Simulation summary

When AgW4 (space group No. 69) (biaxially strained by +2.4% in the (001) plane) is calculated with DFT (PBE), the a-axis lattice constant is 3.256 angstrom, the lattice constant b is 4.581 angstrom, the length of lattice vector c is 22.66 angstrom, the mass density is 16.57 g/cm3, the mean NN distance is 2.735 angstrom and the distance from silver to the closest atom in its first coordination shell is 2.810 angstrom.